Simulation summary

crystal, symmetry, functional, magnetic moment per atom [Bohr magnetons per atom]
Sc7Ga(AsO4)8, "P-4m2, tetragonal", r²SCAN, 0.00
Y2CoRuGa2, "Pmc2_1, orthorhombic", r²SCAN, 0.00